Computed values

When an F atom (bonded to N of the surface) of reacted SF6 (split into F3S (on N), F (on N) and 2 × F (on Ga)) on bare GaN(10-10) (coverage 1.01 per nm²) is calculated with r2SCAN+rVV10 (remark: other products may be lower), the F–N bond length to the surface is 1.47 Å and the vertical offset Δz from the highest non-H atom of the pre-adsorption surface is 1.2 Å.